Calculated properties

Task: estimate the rev-vdW-DF2 result for a bilayer of H-WSTe (S-W-Te from the bottom) midway between AbA BcB and AbA CaC stacking (sites lettered from the bottom, anions in capitals) (remark: not checked against measurements; rough, as the gap is nearly or fully closed; sensitive to the choice of valence shells).
Answer: energy relative to AbA BcB stacking 26.36 meV per unit cell and interlayer spacing between the facing atomic planes 3.357 Å

Task: estimate the DFT (LDA) result for a bilayer of MoSSe (S-Mo-Se from the bottom) on MoSSe (Se-Mo-S from the bottom) in AbA AbA stacking (at +2% biaxial strain, sites lettered from the bottom, anions in capitals) (remark: not checked against measurements).
Answer: energy relative to AbA BcB stacking 84.04 meV per unit cell and interlayer spacing between the facing atomic planes 3.622 Å